Computed values

At the scalar-relativistic MP2 level, a free pair of neutral phosphorus and zinc atoms (lowest electronic state found, head-on collision, by centre-of-mass energy) (remark: not checked against measurements) shows a distance of closest approach (at 1 eV) of 1.870 Å, a distance of closest approach (at 3 eV) of 1.680 Å, a distance of closest approach (at 10 eV) of 1.431 Å, a distance of closest approach (at 30 eV) of 1.176 Å, a distance of closest approach (at 100 eV) of 0.899 Å and a distance of closest approach (at 300 eV) of 0.690 Å.
At the HSE06-D3(BJ)//r2SCAN+rVV10 level, the reaction Y-O-H* + Hf(NMe2)4 → Y-O-Hf(NMe2)3* + HNMe2 (next cycle's ligand exchange; following O-H* + YCp3 → O-Y(C5H5)2* + CpH and then O-Y(C5H5)2* + H2O → O-Y(C5H5)(OH)* + CpH and then O-Y(C5H5)(OH)* + H2O → O-Y(OH)2* + CpH; the grafted Y is bonded to three O and one OH of the surface) on hydroxylated α-cristobalite SiO2(101) with 4.9 single silanols per nm² (1.63 nm² cell) (remark: r2SCAN+rVV10 missed its lab check on barriers; a barrierless path may exist; a lower path may exist; a surface group had already gained or lost an atom, unlike in the equation; the reference surface relaxed to a lower form; the starting fragment isn't quite the equation's) shows an activation barrier (from the adsorbed state) of 0.25 eV, a transition-state energy (relative to the separated reactants) of -1.42 eV and a reverse barrier (from the adsorbed products) of 0.92 eV.